Within DFT (PBEsol), Sr2ZrHfO6 (space group Cm) is found to have a mass density of 6.432 g/cm3, a mean nearest-neighbour (NN) spacing of 2.166 Å, a unit-cell edge length a of 5.836 Å, a cell parameter along the b axis of 5.811 Å, a c-axis length of 8.236 Å and an angle between the a and c axes of the conventional cell of 90.33 deg.

ZrSe2 (space group No. 141) was studied in DFT-LDA, where its enthalpy of formation equals -1.24 eV per atom.